Task: estimate the r²SCAN result for SrZn2SbAs (P3m1, No. 156).
Answer: E_form -0.69 eV per atom